Calculated properties

We ran DFT (r2SCAN) on Pd<sub>4</sub>Mo [R-3m] (constrained to the Ta<sub>4</sub>Mo lattice) and found that its mean density of states in a window of roughly ±0.2 eV centred on E<sub>F</sub> is 0.859 states/eV per atom, its orientationally averaged unscreened plasma frequency is 2.948 eV, its in-plane Drude plasma frequency is 3.124 eV, its intraband plasma frequency ω<sub>p</sub> (E ∥ c) is 2.561 eV, its ⟨ρλ⟩ (orientational average) is 18.20 10⁻¹⁶ Ω m² and its ρ<sub>0λ</sub> within the basal plane is 16.11 10⁻¹⁶ Ω m². We ran optB88-vdW on NbPd<sub>2</sub> [Immm] (-2% isotropic strain within the (100) plane) and found that its mean density of states in a window of roughly ±0.2 eV centred on E<sub>F</sub> is 0.607 states/eV per atom and its mean magnitude of the group velocity on the Fermi surface is 5.162 10⁵ m/s.